When Nb$_3$SBr$_7$ in No. 156 is calculated with HSE06+D3, the net spin moment is 0.00 μB per atom.
When MoBr3 in P63/mcm is calculated with r2SCAN+U+rVV10, the calculated density is 4.66 g/cm3 and the energy relative to competing phases is 30 meV per atom. Measurements on it find a density of 4.89 g/cm³ (hexagonal, 298 K).
We ran a fit to the RPA's screening (on r2SCAN's bands) on ZnAlPS in R3 and found that its screening parameter is 1.18 Å⁻¹.
We ran r2SCAN+rVV10 on NbSbTe$_2$ in No. 164 and found that its calculated density is 6.77 g/cm3, its energy relative to competing phases is 95 meV per atom, its atomisation energy per atom is 3.98 eV atom⁻¹ and its density of states at the Fermi level is 0.43 per eV per atom.